Q: What does r2SCAN+rVV10 give for monoclinic Ga8P7As (Cm, #8)?
A: The computed widest gap near the Fermi level is 1.707 eV and the computed gap between filled and empty levels is 1.707 eV.

Q: What does optB86b-vdW give for monoclinic SiTeI (C2/m, #12) (remark: doubtful: it includes the strain energy of another functional's geometry)?
A: The energy of formation is -0.29 eV per atom.

Task: estimate the PBEsol+DMFT result for tetragonal NdRh2B2C (I4/mmm, #139).
Answer: largest lasting moment of a d shell in the paramagnet 0.025 μB, largest instantaneous moment of a d shell 1.226 μB and mass enhancement of the quasiparticles 1.052

Task: estimate the DFT (r2SCAN) result for Si substituting for Ga in Mg3Ni2Ga (Fd-3m) (1 in 4).
Answer: lattice constant a 11.37 Å, mean distance from the doped site to its 6 nearest neighbours 2.377 Å and change in volume per atom -1.119 %

Q: What does BLYP give for a neutral native O interstitial (O_i) in trigonal BaIr2O6 (P-31m, #162) (27-atom cell)?
A: The density of states within about 0.4 eV of the Fermi level is 0.620 states/eV per atom.

Task: estimate the DFT (r2SCAN) result for Pt substituting for Cu in YbPdCu4 (F-43m) (1 in 16).
Answer: substitution energy -1.07 eV

Task: estimate the DFT (PBEsol) result for orthorhombic Li2TaNbO6 (Pmm2, #25).
Answer: lattice constant a 3.910 Å, lattice constant b 7.820 Å and lattice constant c 4.039 Å

Q: What does DFT (r2SCAN) give for a neutral vacant Fe site (Va_Fe) in tetragonal LaFeCoB2 (I-4m2, #119) (25-atom cell)?
A: The density of states within about 0.4 eV of the Fermi level is 0.565 states/eV per atom.

Q: What does PBEsol+SOC give for Al substituting for Ta in wolframite-type ScTaO4 (P2/c) (1 in 4)?
A: The net spin moment of the cell is 1.999 μB, the largest spin moment on one atom is 0.570 μB and the largest orbital moment on one atom, in size is 0.004 μB.

Task: estimate the SOGGA result for a neutral vacant Sc site (Va_Sc) in cubic ScTaFe4 (F-43m, #216) (24-atom cell, from the pure elements) (remark: doubtful: it includes the strain energy of another functional's geometry).
Answer: defect formation energy 4.25 eV

Task: estimate the DFT (r2SCAN) result for the (100) surface of TiTaMo3 (Fmm2) (9.5 Å film).
Answer: computed band gap 0.00 eV

Task: estimate the DFT (r2SCAN) result for Ca2Pd2Cu (Fdd2).
Answer: density of states within about 0.2 eV of the Fermi level 0.365 states/eV per atom

Q: What does DFT (r2SCAN) give for rhombohedral Au2Sn3 (R-3c, #167)?
A: The volume is 25.0 Å³ per atom.

Task: estimate the r2SCAN+rVV10 result for tetragonal LaRuNiGa2 (P4/nmm, #129).
Answer: computed band gap 0.00 eV

Q: What does DFT (r2SCAN) give for a neutral C vacancy (next to 1 Hf, 3 Nb and 2 Ta) in HfTa2Nb2C5 (C2/m) (30-atom cell, from the pure elements)?
A: The defect formation energy is 0.70 eV.

Task: estimate the hybrid DFT (HSE06) result for zinc-blende boron phosphide(110) (9.6 Å film).
Answer: electron affinity 4.84 eV

Q: What does PBEsol+D3(BJ) give for an atomically thin sheet of monoclinic CdSn5O6 (Pm, #6) (1 layer)?
A: The computed smallest direct gap is 1.469 eV.

Q: What does hybrid DFT (HSE06) give for orthorhombic CoSn4(110) (Ccce, #68) (5.4 Å film)?
A: The work function is 4.40 eV.

Task: estimate the r2SCAN+rVV10 result for Ta at the Zn position (Ta_Zn) in zinc-blende ZnTe (1 in 16).
Answer: net spin moment of the cell 3 μB and largest spin moment on one atom 1.625 μB

Task: estimate the PET-OMat-S (machine-learned potential) result for Nb at the Sn position (Nb_Sn) in L21 MnCo2Sn (1 in 8).
Answer: substitution energy 0.09 eV

Task: estimate the HISS+SOC result for the (11-20) surface of RbBS2 (R-3c) (7.9 Å film).
Answer: ionization potential 4.83 eV

Q: What does DFT (r2SCAN) give for In3GaP4 (P-4m2)?
A: The lattice constant a is 4.088 Å and the lattice constant c is 11.64 Å.

Q: What does mBEEF give for monoclinic dysprosium niobate(010) (C2/c, #15) (5.5 Å film)?
A: The net moment is 0.83 μB per atom.

Task: estimate the DFT (PBEsol) result for a neutral In-on-Se antisite (In_Se) in hexagonal Zr4InC2Se (P-6m2, #187) (32-atom cell, from the pure elements).
Answer: defect formation energy 3.78 eV